gaseous CH3F⁺, doublet, cation of: fluoromethane; ωB97X-D3(BJ); zero-point energy: 0.909 eV; lowest harmonic vibrational wavenumber: 803 cm-1; maximum harmonic wavenumber ν̃_max: 3210 cm-1
gaseous YCl3(OH2)⁺, doublet, cation of: aquatrichloroyttrium; ωB97X-D3(BJ); zero-point energy: 0.759 eV; lowest harmonic vibrational wavenumber: 16 cm-1; maximum harmonic wavenumber ν̃_max: 3836 cm-1
gaseous SiHI, name: iodosilylene; ωB97X-D3(BJ); zero-point energy: 0.200 eV
gaseous Rh(hfac)(cod)⁻, doublet, anion of: (1,5-cyclooctadiene)(hexafluoroacetylacetonato)rhodium; ωB97X-D3(BJ); zero-point energy: 6.801 eV
gaseous MoH2F2, name: difluorodihydridomolybdenum; ωB97X-D3(BJ) (remark: a ground state's spin is unsure); zero-point energy: 0.457 eV; lowest harmonic vibrational wavenumber: 174 cm-1; maximum harmonic wavenumber ν̃_max: 2044 cm-1
gaseous IrI4, name: iridium tetraiodide; ωB97X-D3(BJ); zero-point energy: 0.069 eV; lowest harmonic vibrational wavenumber: 26 cm-1; maximum harmonic wavenumber ν̃_max: 247 cm-1
gaseous Hf(MeCp)Me⁺, doublet, cation of: methyl(methylcyclopentadienyl)hafnium; ωB97X-D3(BJ); zero-point energy: 3.996 eV
gaseous AsOCl3⁻, doublet, anion of: trichlorooxoarsenic; ωB97X-D3(BJ); zero-point energy: 0.160 eV; lowest harmonic vibrational wavenumber: 51 cm-1; maximum harmonic wavenumber ν̃_max: 999 cm-1
gaseous SeMe(CF3)⁺, doublet, cation of: methyl(trifluoromethyl)selenium; ωB97X-D3(BJ); zero-point energy: 1.406 eV
gaseous GaH3(PH3), name: trihydrido(phosphine)gallium; ωB97X-D3(BJ); zero-point energy: 1.291 eV; lowest harmonic vibrational wavenumber: 127 cm-1; maximum harmonic wavenumber ν̃_max: 2523 cm-1
gaseous AsFBr⁺, singlet, cation of: bromofluoroarsenic; ωB97X-D3(BJ); zero-point energy: 0.088 eV
gaseous TaH2Cl2, name: dichlorodihydridotantalum; ωB97X-D3(BJ); zero-point energy: 0.400 eV; lowest harmonic vibrational wavenumber: 80 cm-1; maximum harmonic wavenumber ν̃_max: 1957 cm-1
gaseous NbO2Cl⁻, doublet, anion of: chlorodioxoniobium; ωB97X-D3(BJ); zero-point energy: 0.172 eV
gaseous RhCp(C2Me2)(CO)⁻, doublet, rearranged, anion of: (2-butyne)(carbonyl)(cyclopentadienyl)rhodium; ωB97X-D3(BJ); zero-point energy: 4.779 eV
gaseous AlH2(OH), name: dihydrido(hydroxo)aluminium; ωB97X-D3(BJ); zero-point energy: 0.731 eV; lowest harmonic vibrational wavenumber: 442 cm-1; maximum harmonic wavenumber ν̃_max: 3965 cm-1
gaseous MgO⁺, doublet, cation of: magnesium monoxide; ωB97X-D3(BJ); zero-point energy: 0.046 eV; harmonic frequency: 741 cm-1
gaseous V(OH)2⁺, triplet, cation of: dihydroxovanadium; ωB97X-D3(BJ); zero-point energy: 0.720 eV; lowest harmonic vibrational wavenumber: 55 cm-1; maximum harmonic wavenumber ν̃_max: 3885 cm-1
gaseous MnO, name: manganese monoxide; ωB97X-D3(BJ); zero-point energy: 0.057 eV; harmonic frequency: 917 cm-1
gaseous Mo(CO)4(CNMe), name: tetracarbonyl(methyl isocyanide)molybdenum; ωB97X-D3(BJ); zero-point energy: 2.214 eV
gaseous ZrEt4⁻, doublet, anion of: tetraethylzirconium; ωB97X-D3(BJ); zero-point energy: 6.800 eV
gaseous SiMe2Br2⁻, doublet, anion of: dibromodimethylsilane; ωB97X-D3(BJ); zero-point energy: 2.053 eV
gaseous Nb(O)H3⁺, doublet, rearranged, cation of: trihydridooxoniobium; ωB97X-D3(BJ); zero-point energy: 0.679 eV; lowest harmonic vibrational wavenumber: 310 cm-1; maximum harmonic wavenumber ν̃_max: 3745 cm-1
gaseous InBr3(thf), name: tribromo(tetrahydrofuran)indium; ωB97X-D3(BJ); zero-point energy: 3.332 eV
gaseous FeCpCl(CO)2⁻, doublet, anion of: dicarbonylchloro(cyclopentadienyl)iron; ωB97X-D3(BJ); zero-point energy: 2.774 eV